- ordered W₁.₅Mo₀.₅Ru (P4/mmm): r2SCAN formation energy from the elements 0.24 eV atom⁻¹
- HgIn4As4S (R3m): r2SCAN formation energy from the elements -0.37 eV atom⁻¹
- hafnium nickel germanide HfNi₂Ge (P6₃/mmc): PBEsol formation energy from the elements -0.67 eV atom⁻¹
- yttrium copper sulfide YCuS₂ (P-42₁m): MS1 formation energy from the elements -1.42 eV atom⁻¹
- CaCd2ZnTe4 (R3m): PBEsol formation energy from the elements -0.59 eV atom⁻¹
- Na₆OSI₂ (Fm-3m): HSE06 formation energy from the elements -1.30 eV atom⁻¹
- intermetallic Ba₁₀CaLa (I4/mmm): r2SCAN formation energy from the elements 0.05 eV atom⁻¹
- Au5InAl4 (P4/mmm): PBEsol formation energy from the elements -0.26 eV atom⁻¹